First-principles data

Compound & Space group & Functional & Result \\
\hline
NiCdK$_2$F$_6$ & No. 225 & HSE06 & maximum absolute local magnetic moment on Ni (atomic-sphere integration) 1.76 μ_B \\
CaAgPdF6 & C2/c & HSE06 & maximum absolute local magnetic moment on Pd (atomic-sphere integration) 0.62 μ_B; maximum absolute local magnetic moment on F (atomic-sphere integration) 0.11 μ_B \\